compound  system  functional  remark  free-surface segregation energy in rhodium, solute on the Rh fracture surface, referenced to a bulk substitutional site (negative if bound) [eV]
Nb at the coincidence interface of Rh(111) with O-terminated α-quartz SiO2(0001)  one solute atom per 0.81 nm², matched at 13:4 surface cells, rotated by 13.9°, SiO2 strained by -1.5% and -1.5%  r²SCAN  not checked against measurements; an idealized interface, with no sites tried inside the SiO2; may depend strongly on the coverage; the host has moments that may be an artifact; the fracture surfaces are metastable; the bare oxygen-rich face may have a lower form  -0.12